DFT results

Compound	System	Theory	Remark	Ce character at the bottom of the conduction band [%]	Conduction band edge spin splitting (minority minus majority) [eV]
substitutionally Ce-doped Zn2SnO4 (P4122) (6.25% of Zn sites, 1.5×10²¹ cm⁻³)	neutral dopants periodically arranged on sites of symmetry 2 with 4-fold oxygen coordination, undoped lattice constants from r2SCAN, SOC omitted	TASK on r2SCAN geometries	not checked against measurements	1.0	0.016